[r2SCAN] Nb2VCN2 (space group I4/mmm), neutral C vacancy, 30-atom cell: density of states N(E) averaged over approximately EF ± 0.4 eV = 0.384 states/eV per atom